Calculated properties

## layered hexagonal GaN co-doped with 25 cat% Mg and 25 cat% Ti, held flat, relaxed lattice parameters and positions (zero stress), one Ga24Mg12Ti12N48 SQS, no configurational averaging
PBEsol results
remark: not checked against measurements
unit-cell dimension a: 3.426 Å
c-axis length: 4.423 Å

## amorphous SiO2 with 4.1 OH per 100 Å² of surface, reaction O-H* + HfCp(NMe2)3 → O-Hf(C5H5)(NMe2)2* + HNMe2 (HfCp(NMe2)3 = (cyclopentadienyl)tris(dimethylamido)hafnium) at a full inhibitor layer of butanoic acid (bound by nPrCOOH + OH* → C4H7O2* + H2O; 3.4 per nm²), 1.45 nm² supercell
ωB97M-V//r2SCAN+rVV10 results
remark: not checked against measurements; one patch of a glass that a learned potential made; the separated products may be too high; the slab has a lower form
reaction energy including product desorption, relative to the separated reactants: -0.28 eV

## In-Ga-Zn oxide (amorphous, 3:1:1 metal atomic ratio), In atom (with a share of the trapped electrons; neighbours O at 2.13, 2.14, 2.34 and 2.39 Å; nearest metal Ga at 2.68 Å; 1.66 Å from the defect) at an O vacancy (charge 0; the missing O was bonded to 1 In and 2 Ga; nearest metals Ga at 1.6 Å, In at 1.7 Å, Ga at 2.4 Å, Zn at 2.6 Å and In at 3.4 Å)
r²SCAN results
remark: such values missed their lab check, which had only other elements; a learned potential made the glass; the sign means little, as η is near 1
indium-115 quadrupolar coupling C_Q: 286 MHz
asymmetry parameter η of the electric field gradient tensor: 0.93

## initially adsorbate-free p(2×2) asymmetric-dimer Si(100) slab with F added at an areal density of 13.5 nm⁻², one impact of a neutral 25 eV Ar atom, incident along the normal, on a line that passes 1.99 Å from F 0.9 Å above the top and 1.23 Å from F 0.2 Å below the top, slab at 0 K, at the moment of the greatest force on the projectile
r2SCAN molecular dynamics results
remark: one trajectory, not a mean
net force on the projectile: 15.5 eV/Å
d(projectile–nearest F): 1.77 Å
projectile depth below the topmost host atom (negative if above): -0.70 Å
instantaneous projectile kinetic energy: 16.41 eV

## Ge dangling bond with three Ge back-bonds in the near-interface region of Ge(001) covered by GeO2, 1.5 Å into the Ge from interface 2, total charge 0, reaction: Ge• + H2 → Ge-H + H
LC-ωPBE results
remark: one path at one site in one model; the released atom ends up bonded, not free; more than one step, with one saddle converged; not checked against measurements
transition-state energy relative to the isolated neutral dangling bond and gas-phase H2: 1.89 eV

## gaseous AlH3(py), name: trihydrido(pyridine)aluminium
ωB97X-D3(BJ) results
Hirshfeld charge of the aluminum atom: 0.26 e
Hirshfeld charge per terminal H on the central Al atom: -0.20 e
Hirshfeld charge on the pyridine ligand: 0.34 e

## S substituting for Si at the coincidence interface of C54 TiSi2(001) with Si-terminated 3C-SiC(111), substituting on the most compressed Si site, one solute atom per 0.59 nm², matched at 3:7 surface cells, rotated by 10.7°, SiC strained by 1.6% and 1%, with a the shortest axis and c the longest
r²SCAN results
remark: not checked against measurements; an idealized interface, with no sites tried inside the SiC
energy of the segregated solute minus that of the solute on a substitutional site in bulk TiSi2: -0.01 eV

## the reaction COOH* → CO2* + H* on Si-terminated C54-TiSi2(111)
r2SCAN+rVV10//rev-vdW-DF2 results
remark: not checked against measurements
ΔEr (each adsorbed species calculated separately): -0.19 eV